Within r²SCAN+rVV10, a Si$_\text{Mn}$ (q = 0) center (next to 8 Mn and 4 Si) in ordered Mn$_{3}$Ge$_{0.5}$Si$_{0.5}$ (space group P4/mmm) (32 atoms per supercell) is found to have a density of states within about 0.4 eV of the Fermi level of 0.619 states/eV per atom, a spin polarisation near the Fermi level of -33.94 %, a net spin moment of the cell of 59.85 μB and a largest spin moment on one atom of 3.469 μB.
A Ge$_\text{Ga}$ center in Y$_{2}$PdGa (space group P4/mmm) (1 of 8 replaced) was studied in DFT (PBEsol), where its density of states within about 0.4 eV of the Fermi level equals 0.590 states/eV per atom.
Within SOGGA11, SrZnCdGa$_{2}$ (space group C2) is found to have a density of states within about 0.4 eV of the Fermi level of 0.344 states/eV per atom.
Within HSE06 hybrid DFT, Mg$_{2}$NiAl$_{3}$ (space group P6$_{3}$/mmc) is found to have a density of states within about 0.4 eV of the Fermi level of 0.266 states/eV per atom, a shear modulus (Hill average) of 50.20 GPa, a Young's modulus (Hill average) of 126.2 GPa, an elastic constant C11 of 151.4 GPa, an elastic constant C12 of 62.18 GPa and an elastic constant C13 of 41.49 GPa.
Within optB86b-vdW, Pt substituting for Au in AuCu (space group Pm-3m) (1 in 16) is found to have a density of states within about 0.4 eV of the Fermi level of 0.294 states/eV per atom.
Sc$_{8}$Ru$_{2}$ZnCu (space group I4/mmm) was studied in DFT (PBEsol), where its density of states within about 0.4 eV of the Fermi level equals 1.074 states/eV per atom, its energy of mixing from Sc4RuZn and Sc4RuCu in the P4/mmm structure equals 6.460 meV/atom and its highest zone-centre vibration of the computed cell equals 287.1 cm⁻¹.
Within rVV10, a Se$_\text{Mo}$ (q = 0) center (next to 5 Se and 1 Te) in ordered TaMoSe$_{3.5}$Te$_{0.5}$ (space group Pm) (24 atoms per supercell) is found to have a density of states within about 0.4 eV of the Fermi level of 0.482 states/eV per atom.
Within HSE06 hybrid DFT, a Si$_\text{Al}$ center in ordered Hf$_{0.5}$Ti$_{0.5}$Pd$_{2}$Al (space group P-6m2) (1 of 8 replaced) is found to have a density of states within about 0.4 eV of the Fermi level of 0.405 states/eV per atom.
Ti$_{3}$AlN$_{2}$ (space group P6$_{3}$/mmc) was studied in HSE06 hybrid DFT, where its density of states within about 0.4 eV of the Fermi level equals 0.359 states/eV per atom.
A Vac$_\text{Zr}$ (q = 0) center (site 1 of 3) in Zr$_{5}$CN$_{4}$ (space group Immm) (30 atoms per supercell) was studied in r2SCAN meta-GGA, where its density of states within about 0.4 eV of the Fermi level equals 0.241 states/eV per atom.
Within DFT-LDA, Ta substituting for Ti in TiAl2 (space group I41/amd) (1 in 8) is found to have a density of states within about 0.4 eV of the Fermi level of 0.476 states/eV per atom.
Ta5V5Si6 (space group Amm2) was studied in HISS, where its density of states within about 0.4 eV of the Fermi level equals 0.417 states/eV per atom.
Within DFT (PBEsol), Ti$_{3}$Cu (space group Pm-3n) is found to have a density of states within about 0.4 eV of the Fermi level of 1.209 states/eV per atom.
Within r²SCAN+rVV10, an Al$_\text{Sn}$ (q = 0) center (4-fold site) in La$_{2}$Ir$_{4}$AlSn$_{3}$ (space group P-4m2) (30 atoms per supercell) is found to have a density of states within about 0.4 eV of the Fermi level of 0.559 states/eV per atom.
A Sb$_\text{Si}$ center (site 3 of 9) in ordered Sn$_{0.25}$Si$_{0.75}$ (space group P3m1) (1 of 27 replaced) was studied in r²SCAN+rVV10, where its density of states within about 0.4 eV of the Fermi level equals 0.172 states/eV per atom.
Mg substituting for Ca in Ca2PtAl3 (space group R-3m) (12.5% Mg) was studied in HSE12s, where its density of states within about 0.4 eV of the Fermi level equals 0.361 states/eV per atom.
Within r2SCAN meta-GGA, Sr$_{2}$Mg$_{6}$Zn$_{3}$ (space group P31m) is found to have a density of states within about 0.4 eV of the Fermi level of 0.580 states/eV per atom.
RhCoCu2Al6 (space group No. 156) was studied in r2SCAN meta-GGA, where its density of states within about 0.4 eV of the Fermi level equals 0.332 states/eV per atom.
Within DFT (PBEsol), a Ge$_\text{Al}$ center in ScCu$_{4}$Al (space group F-43m) (1 of 4 replaced) is found to have a density of states within about 0.4 eV of the Fermi level of 0.285 states/eV per atom.
Within r2SCAN meta-GGA, Cu$_{2}$C$_{3}$S$_{3}$ (space group P-1) (remark: doubtful: the average over energy may be far from the value at the Fermi level itself, and can even change the other way) is found to have a density of states within about 0.4 eV of the Fermi level of 0.199 states/eV per atom.
Zr6C2N (space group P42/mnm) was studied in BEEF-vdW, where its density of states within about 0.4 eV of the Fermi level equals 0.645 states/eV per atom.
A Vac$_\text{In}$ (q = 0) center (site 2 of 2) in In$_{2}$AlSb$_{3}$ (space group Pmmn) (24 atoms per supercell) was studied in DFT-LDA, where its density of states within about 0.4 eV of the Fermi level equals 0.439 states/eV per atom.
Within optB88-vdW, ThSi2-type YSi2 (space group I41/amd) is found to have a density of states within about 0.4 eV of the Fermi level of 0.439 states/eV per atom.
Within HSE06 hybrid DFT, a Nb$_\text{Sb}$ (q = 0) center in Nb$_{5}$Ga$_{2}$Sb (space group I4/mcm) (32 atoms per supercell) is found to have a density of states within about 0.4 eV of the Fermi level of 0.335 states/eV per atom.
Within AM05, L12 TaCo$_{3}$ is found to have a density of states within about 0.4 eV of the Fermi level of 1.101 states/eV per atom.
Within r2SCAN meta-GGA, a Mo$_\text{Fe}$ center (next to 3 Co and 9 Ni) in Fe$_{4}$Co$_{3}$Ni$_{9}$ (space group R-3m) (doped with 25% molybdenum) is found to have a density of states within about 0.4 eV of the Fermi level of 0.648 states/eV per atom, a spin polarisation near the Fermi level of -30.90 %, a net spin moment of the cell of 18.32 μB and a largest spin moment on one atom of 3.287 μB.
Within r²SCAN+SOC, a Vac$_\text{Cu}$ (q = 0) center (site 1 of 7) in AuCu$_{14}$Zn (space group Amm2) (48 atoms per supercell) is found to have a density of states within about 0.4 eV of the Fermi level of 0.291 states/eV per atom.
MgTiNi$_{4}$ (space group F-43m) was studied in HSE06 hybrid DFT, where its density of states within about 0.4 eV of the Fermi level equals 0.522 states/eV per atom.
Within DFT (PBEsol), Nb$_{3}$Si$_{5}$C$_{8}$ (space group P3m1) is found to have a density of states within about 0.4 eV of the Fermi level of 0.351 states/eV per atom.
Within optPBE-vdW, a Si$_\text{Sn}$ center in Ba$_{5}$In$_{2}$Sn (space group Fmmm) (1 of 4 replaced) is found to have a density of states within about 0.4 eV of the Fermi level of 1.107 states/eV per atom.
Within WC, Cu$_{3}$In (space group P6$_{3}$/mmc) is found to have a density of states within about 0.4 eV of the Fermi level of 0.313 states/eV per atom.
Within r2SCAN meta-GGA, BaPtPdAl2 (space group Cmme) is found to have a density of states within about 0.4 eV of the Fermi level of 0.550 states/eV per atom.